* Bi3AsTe6 [R3m], As and Bi on each other's sites, charge: 0: r2SCAN+rVV10 energy cost of swapping two nearby atoms -0.21 eV
* Mg2SrSb2 [P-3m1, no. 164], interstitial magnesium (Mg_i): r2SCAN+rVV10 with HSE06 band edges (remark: further charges may be stable) number of unpaired electrons (q = +2) 0.00, number of unpaired electrons (q = +1) 1, number of unpaired electrons (q = 0) 0.00
* Nb2Al0.25In0.75C [P6_3/mmc, no. 194], substitutionally disordered alloy: DFT (r2SCAN) volume per atom 16 Å³ per atom
* cassiterite (SnO2), gallium-on-tin substitution complexed with a fluorine-on-oxygen substitution (Ga_Sn–F_O): hybrid DFT (HSE06) (remark: shallow levels aren't counted) max. stable charge state 1 e, lowest stable net charge 0 e
* LaSiBO5 stillwellite [P3_1, no. 144], nitrogen-on-oxygen substitution (N_O), Wyckoff site 3a, x = 0.33, y = 0.14, z = 0.31: r2SCAN with HSE06 band edges zero-phonon transition energy for electron capture by the q = 0 defect 5.20 eV, relaxation energy for electron capture in charge state 0 1.20 eV, mean energy of the phonons coupled to electron capture by a center of charge 0 84 meV, lower limit of the Huang-Rhys parameter for electron capture at q = 0 14.2, classical electron capture barrier ΔE_b (initial charge 0) 3.35 eV, emission peak energy for radiative electron capture in charge state 0 4.01 eV
* zinc-blende SiGe, interstitial hydrogen complexed with the silicon vacancy (H_i–V_Si), compositionally ordered alloy: hybrid DFT (HSE06) (remark: shallow levels aren't counted) max. stable charge state 1 e, lowest stable net charge -3 e
* Sc3GaTe6 [Cmc21], Ga vacancy: hybrid DFT (HSE06) (+/−) defect level above the top of the valence band 0.33 eV, (+/−) defect level below the bottom of the conduction band 0.72 eV, (−/3−) defect level above the top of the valence band 0.62 eV, (−/3−) defect level below the bottom of the conduction band 0.43 eV
* ilmenite-type SnCaO3, calcium–tin anti-site defect pair, charge: 0: DFT (r2SCAN) energy cost of swapping two nearby atoms 2.15 eV
* Pt2ZrMg(111) surface [Fm-3m, no. 225], Mg-terminated, with Pt beneath and, on the other side, Pt-terminated, with Zr beneath: DFT (r2SCAN) average surface energy 1.46 J/m², mean direction-averaged surface stress (tensile positive) 1.5 N/m
* Gd4GeO8(010) surface [Pnma, no. 62], terminated by a half layer of O, with a half layer of Gd, a half layer of Gd, a half layer of O and O beneath: DFT (r2SCAN) magnetic moment within the atomic spheres of the uppermost Gd atoms 6.77 μB
* Au2CaSi2(101) surface [I4/mmm, no. 139], terminated by a half layer of Ca, with Au beneath: DFT (r2SCAN) WF 3.3 eV
* ZnTi6N4 [Cmcm], (010) surface, ending in 2 Ti over Zn: DFT (r2SCAN) out-of-plane displacement of outer titanium atoms (positive away from the slab centre) -0.22 Å